Calculated properties

A surface Ta atom (bonded to 3 N and H, and to C and Si of the adsorbate; level with the adsorbate-free surface's top heavy atom; one of 2 alike) beside reacted SiMe3Cl (split into C2H6Si (on Ta), CH3 (on Ta) and Cl (on Ta)) on bare θ-TaN(0001), ending in Ta (adsorbed at an areal density of 1.12/nm²) was studied in PBEsol ΔSCF on r²SCAN+rVV10 geometries (remark: its lab check passed, but had no case like this; the surface is metastable, as it has a lower form; other products may be lower), where its core-level Ta 4f7/2 binding-energy shift (relative to the substrate's own line) equals -0.62 eV.
Within HSE06 ΔSCF on r²SCAN+rVV10 geometries, a surface Ta atom (bonded to 5 O, and to N of the adsorbate; 3.7 Å below the adsorbate-free surface's top heavy atom) beside the adsorbed product of the step O-Ti(NMe2)3* + H2O → O-Ti(NMe2)2(OH)* + HNMe2 (earlier: Ti(NMe2)4 binds at O-H and loses NMe2 as HNMe2) on non-crystalline Ta<sub>2</sub>O<sub>5</sub> carrying 4.7 OH per nm² of surface (adsorbed at an areal density of 0.79/nm²) (remark: its lab check passed, but had no case like this; one small patch, and a learned potential made the glass; the surface is metastable, as it has a lower form; the product may have lower forms; less sure for a transition metal in a compound) is found to have a core-level Ta 4f7/2 binding-energy shift (relative to the substrate's own line) of -0.38 eV.